PET-OMat-S (machine-learned potential) run on GaInAg₂Te₄ (space group Ama2) finished: incompressibility = 36 GPa